DFT results

## pristine Cu(111), surface Cu atom (bonded to 9 Cu, and to Al of the adsorbate; level with the adsorbate-free surface's top heavy atom) beside reacted AlH3(NMe3) (split into C3H11AlN (on Cu) and H (on Cu)), coverage = 1.14/nm2
r2SCAN on r2SCAN+rVV10 geometries results
remark: other products may be lower
initial-state Bader charge of Cu (no core hole): -0.17 e
atoms-in-molecules (AIM) charge on Cu with the core vacancy present and its charge counted: 0.34 e

## LaIr4B4 (space group P42/n), r2SCAN structure
r2SCAN + SOC + Boltzmann transport with a constant mean free path results
remark: the same calculation in r2SCAN missed its lab check; so anisotropic that a polycrystal's value can lie far from the mean
low-field Hall coefficient R0 for H ∥ a at T = 295 K: 6.44 ×10⁻¹⁰ m³/C
ordinary Hall coefficient R0 in the low-field limit (T = 295 K, H ∥ c, negative for electrons): -30.4 ×10⁻¹⁰ m³/C
ordinary Hall effect (OHE) coefficient averaged over orientations at 295 K (weak field, negative for electrons): -5.83 ×10⁻¹⁰ m³/C

## bare Mo(110) surface, tetrakis(dimethylamido)hafnium adsorbed on a full inhibitor layer of (dimethylamino)trimethylsilane (bound by SiMe3(NMe2) → SiC5H14N* + ½ H2; 2.0 per nm²), less one molecule per cell,, 1.54 nm² periodic slab, gas held at 10 Pa
transition-state theory on r2SCAN+rVV10 results
remark: not checked against measurements; with estimated vibrations
log₁₀ of the equilibrium fractional surface coverage of the undissociated molecule at 250 °C, reactions excluded: 0.0

## MoO2(NH2)Br* dissociation to MoO2(NH2)* and Br* on the Mo/N termination of β-Mo2N(001)
optB88-vdW//rev-vdW-DF2 results
remark: the same calculation in rev-vdW-DF2 missed its lab check
forward activation barrier from the adsorbed reactant: 0.24 eV

## gas-phase dissociation In(hfac)⁺ → In + hfac⁺ (rearranged), hfac: hexafluoroacetylacetonato
ωB97M-V//ωB97X-D3(BJ) results
remark: not checked against measurements
dissociation energy at 0 K: 5.32 eV

## beta-Si3N4 (space group P63/m), vacancy of N, charge -2, spin 1/2, on the N site with 3 Si at a mean 1.74 Å, about Cs symmetry, nucleus: N with 3 Si at 1.71 to 1.82 Å, 3.79 Å from the atom with the most spin, mean of 2 alike
r2SCAN on HSE06 geometries results
e²Qq/h (¹⁴N): -2.15 MHz
∫(ρ↑ − ρ↓) dV over the atom's Voronoi cell: 0.053 electrons

## formation of the ScCl3⁻ product ion from gas-phase ScCl3(PH3)⁻ by PH3 loss
ωB97M-V//ωB97X-D3(BJ) results
remark: not checked against measurements
dissociation energy at 0 K: 0.11 eV

## oxidation of the In–P bond in the InP cluster model In(OH)2(H2O)-PH2 by HO2⁻ in water, explicit solvation by 3 extra waters, 1 molar etchant, oxidation in more than one elementary step
LC-ωPBE-D3(BJ)/SMD//B3LYP-D4 results
remark: this method missed its lab check; B3LYP-D4 and ωB97M-V disagree, so the saddle may be misplaced; the metal has fewer neighbors than in many solids, so may react far more easily than its film; the metal may hold too few waters; ωB97M-V's barriers on metals are below measured ones
free energy of activation ΔG_act (25 °C, max. rise from reactants or any prior minimum): 131.5 kJ mol⁻¹
log10(k_Eyring/s⁻¹) per bond at 25 °C with 1 mol/L etchant: -10.2

## non-crystalline InGaZnO4, O atom (bonded to 2 In, 1 Ga and 1 Zn; 3.75 Å from the defect) at an O vacancy holding one H (charge +1; as H on metal; the missing O was bonded to 1 In, 1 Ga and 1 Zn; nearest metals In at 1.9 Å, Ga at 2.3 Å, Zn at 2.4 Å, In at 2.8 Å and In at 3.4 Å)
LAK on r2SCAN geometries results
remark: such values missed their lab check; a learned potential made the glass
C_Q(¹⁷O): -1.76 MHz

## wurtzite AlN alloyed with Mg and Mo at 12.5% and 4.17% of the cation sites, respectively, stress-free, one Al40Mg6Mo2N48 SQS, homogeneous ferroelectric reversal along the path through the layered-hexagonal nonpolar reference
LDA results
remark: the same calculation in r2SCAN+rVV10 missed its lab check; real films switch at far lower fields
Ec,int from the path's maximum slope, forward direction: 16.5 MV/cm
backward intrinsic coercive field (maximum-slope estimate from the switching path): 17.1 MV/cm

## CF on the bare CoSi2(111) surface, terminated by a complete Si-Co-Si trilayer, molecular adsorption, coverage 0.91 nm⁻²
r2SCAN+rVV10 results
remark: at best metastable, as a reacted form is lower in r2SCAN+rVV10; a bond of the surface opens
distortion energy of the surface on adsorption: 0.87 eV
ΔE_def of the adsorbate: 0.24 eV
E_int between the deformed adsorbate and surface: -5.47 eV
Ec^nl contribution to E_ads: -0.19 eV
zero-point energy change upon adsorption (ΔZPE): 0.09 eV
highest adsorbate harmonic frequency: 938 1/cm

## Si-C bond breaking by OH⁻ in the water-solvated Si(OSiH3)2(OH)-CH3 cluster model of a low-permittivity organosilicate, 3 extra explicit H2O, [etchant] = 1 M, associative pathway
r2SCAN-D4/SMD//B3LYP-D4 results
remark: this method missed its lab check
free energy of activation ΔG_act (25 °C, max. rise from reactants or any prior minimum): 139.5 kJ mol⁻¹
log10(k_Eyring/s⁻¹) per bond at 25 °C with 1 mol/L etchant: -11.6

## gas-phase dissociation nPrOH⁺ → CH3CH2CH2O + H⁺, parent molecule: 1-propanol
ωB97M-V//ωB97X-D3(BJ) results
remark: not checked against measurements
dissociation energy at 0 K: 8.04 eV

## gaseous CuCl(PMe3), name: chloro(trimethylphosphine)copper
B2GP-PLYP-D3(BJ)//ωB97X-D3(BJ) results
remark: not checked against measurements; the ion is at best metastable; a dipole-bound anion wouldn't show in this basis
adiabatic electron affinity: -0.68 eV

## scission of surface-bound Ir(CH2CHCH2)(CH2CHCH) into surface-bound Ir(CH2CHCH2) and CH2CHCH on Ir(211)
rev-vdW-DF2 results
transition-state Ir–C bond length for the bond being broken: 2.45 Å
absolute value of the transition-state imaginary frequency, frozen slab: 109 1/cm
Bader charge on the adsorbate in the transition state (net): -0.30 e
ΔE_ZPE‡ for the forward reaction: -0.04 eV

## CHC-covered Ni-terminated δ-Ni2Si(100), indexed with b < a < c, supercell area of 1.05 nm²
r2SCAN+rVV10//rev-vdW-DF2 results
remark: not checked against measurements
integral formation energy per adsorbate at 1.0 nm⁻², CH4(g)/H2(g) references: 3.48 eV
integral formation energy per adsorbate at 1.9 nm⁻², CH4(g)/H2(g) references: 3.45 eV
integral formation energy per adsorbate at 2.9 nm⁻², CH4(g)/H2(g) references: 3.47 eV
integral formation energy per adsorbate at 3.8 nm⁻², CH4(g)/H2(g) references: 3.48 eV
integral formation energy per adsorbate at 4.8 nm⁻², CH4(g)/H2(g) references: 3.59 eV
integral formation energy per adsorbate at 5.7 nm⁻², CH4(g)/H2(g) references: 3.65 eV

## ScSi (space group Cmcm), 0.2 at.% excess Sc
r2SCAN + dilute-defect thermodynamics results
remark: this method missed its lab check on diffusion in compounds; a lower path may exist
total effective activation energy Qc for diffusion parallel to the c axis by the Si antisite/vacancy defect pair at 300 °C, sum of formation and migration terms: 11.62 eV

## gas-phase reaction SiH2(py) → SiH2 + pyridine, py: pyridine
PBE0-D3(BJ) results
remark: not checked against measurements
bond dissociation enthalpy (BDE) at 298 K: 146.9 kJ mol⁻¹
reaction entropy ΔSr (298 K, 1 bar): 147 J/(mol K)

## slab model of the tetragonal HfO2 (001) surface (P42/nmc, free-standing, 6 cation layers), orientation given for a 3.6 × 3.6 × 5.2 Å bulk cell, top and bottom each with 2 × (O exchanged for 2 F) per 25 Å²
r2SCAN+rVV10 results
remark: not checked against measurements; it may have no barrier to the lower form; only metastable; the k-mesh can miss a band edge
Eea relative to the bulk conduction-band edge (mean of both sides): 3.55 eV

## zinc-blende GaAs, Pt_Ga
r²SCAN results
remark: this charge state isn't settled
distance between Pt and its nearest neighbor As in the +1 charge state: 2.40 Å
off-center displacement of Pt (charge state +1): 0.17 Å
distance between Pt and its nearest neighbor As in the -1 charge state: 2.40 Å
off-center displacement of Pt (charge state -1): 0.05 Å

## one Pt atom on free-standing monolayer 1H-MoSe2 with two neighbouring empty Se columns, at the transition state for passing through
r2SCAN+rVV10 results
deformation energy, E_def, of the 2D sheet: 0.54 eV

## amorphous SiO2 with 4.1 OH per nm², reaction [C5H9O2]* + HfCp(NMe2)3 → NMe2* + [C5H9O2]Hf(C5H5)(NMe2)2 (HfCp(NMe2)3 = (cyclopentadienyl)tris(dimethylamido)hafnium) at a full inhibitor layer of pivalic acid (bound by tBuCOOH + OH* → C5H9O2* + H2O; 2.8 per nm²), 1.45 nm² cell, gas at 10 Pa
transition-state theory on ωB97M-V//r2SCAN+rVV10 results
remark: not checked against measurements; a spectator ligand has slipped on or left its metal; one patch of a glass that a learned potential made; the slab has a lower form; with estimated vibrations
log10(net TOF / s⁻¹) at 150 °C, without competing reactions: -23.4
log10(net TOF / s⁻¹) at 250 °C, without competing reactions: -20.1
log10(net TOF / s⁻¹) at 350 °C, without competing reactions: -17.8

## Ge(110) covered with hydrogen except at the reacting site, band of the scissor of SiH2 bonded to C and Ge (one mode per cell) at the reacting site after the step SiH3CH3(g) → SiH2CH3* + H* (at two bonded surface atoms (bare Ge and bare Ge)), 1.4 nm² surface cell
r2SCAN+rVV10 results
remark: not checked against measurements; this method's intensities are noisy on Si and Ge, and weak ones by twofold or more; the product may have lower forms
IIR per cell (E ⊥ surface): 0.5 km/mol

## tetragonal P42/nmc phase of HfO2 with Si on 6.25% of the cation sublattice and charge-uncompensated vacancies on 1.56% of the O sublattice, no applied stress, one SQS realization with cell contents Hf30Si2O63
r2SCAN+rVV10 results
remark: not checked against measurements; the tetragonal cell is distorted, and is tetragonal only on average
shortest edge length of the pseudo-cubic unit cell: 5.023 Å
middle pseudocubic lattice parameter: 5.038 Å
longest pseudocubic lattice constant: 5.177 Å

## gas-phase reaction [WI5]2 → 2 WI5
a collision-limit estimate on ωB97M-V//PBE0-D3(BJ) results
remark: not checked against measurements; a ground state's spin is unsure; at the collision or kT/h limit
log10 of an upper bound on the high-pressure rate constant in s⁻¹ at 200 °C: 13.0

## wurtzite AlN with Ga on 8.33% of the cation sites and La on 8.33% of the cation sites, stress-free, one quasi-random Al40Ga4La4N48 cell
r2SCAN+rVV10 results
ε⊥(0) relative to c at fixed strain: 9.74
ε33^S (static): 11.28

## Al-terminated θ-CuAl2(110) under a thin melt-quenched TaN layer, layer of 44 atoms per nm², mean of 2 samples, cut with its top layer 1.35 Å above the next (Al) layer, termination variant 1, 163 Å² surface cell
r²SCAN results
remark: a learned potential made the layer
mean Al–N bond distance across the interface between added atoms and substrate: 1.96 Å
mean Al–Ta bond distance across the interface between added atoms and substrate: 2.92 Å

## bare C54-TiSi2(001) slab, reaction Hf(NMe2)4 → C8H23HfN4* + H* (by C-H scission; Hf(NMe2)4 = tetrakis(dimethylamido)hafnium) at a full inhibitor layer of (dimethylamino)trimethylsilane (bound by SiMe3(NMe2) → SiC3H9* + C2H6N*; 1.3 per nm²), 1.57 nm² periodic slab, gas held at 10 Pa
transition-state theory on optB88-vdW//r2SCAN+rVV10 results
remark: not checked against measurements; the slab has a lower form; with estimated vibrations
Arrhenius parameter Ea for the rate constant from the adsorbed state at 250 °C: 1.04 eV
log10 of the rate constant from the adsorbed state in s⁻¹ at 250 °C: -1.9
log10 of the reverse rate constant in s⁻¹ at 250 °C: 7.8
lg of the reactive collision probability at the surface at 250 °C: -13.2

## O vacancy capturing one H in amorphous In-Zn-O (In:Zn = 5:1), total charge +1, r(H–In)₁ = 1.78 Å, r(H–In)₂ = 2.20 Å, r(H···O) = 2.59 Å to the nearest O
r²SCAN results
remark: a learned potential made the glass; this method's wavenumbers just missed their lab check
highest hydrogen mode frequency, harmonic: 1560 1/cm
net atomic charge of H from Bader analysis: -0.42 e

## SrHg (space group Pm-3m, No. 221)
RPBE + Boltzmann transport with electron-phonon scattering results
remark: the same calculation in r2SCAN missed its lab check
intrinsic (phonon-limited) resistivity ρ at 295 K: 22.0 uOhm cm
EMFP at 295 K (ρλ product / phonon-limited resistivity): 6.84 nm

## Li–Ni pair (neutral atoms, isolated), lowest-lying state found, unrestricted orbitals
scalar-relativistic r2SCAN results
excess of α over β electrons at an interatomic distance of 0.07 Å: 1
excess of α over β electrons at an interatomic distance of 0.1 Å: 1
excess of α over β electrons at an interatomic distance of 0.125 Å: 1
excess of α over β electrons at an interatomic distance of 0.15 Å: 1
excess of α over β electrons at an interatomic distance of 0.2 Å: 1
excess of α over β electrons at an interatomic distance of 0.25 Å: 1

## carbon-bridged OSG (SiCOH) with bridging CH2:O = 1:3 (model Si32C16O48H32), one H2O molecule
rev-vdW-DF2 on r2SCAN+rVV10 geometries results
remark: not checked against measurements; the glass is a bond-switching model
median activation energy of permeability for 5 model cells (peak of the lowest-barrier path across the glass, gas-phase reference): 0.18 eV
median Ea for diffusion (highest transition state on the easiest route through the glass vs. the most stable site, n = 5 cells): 0.61 eV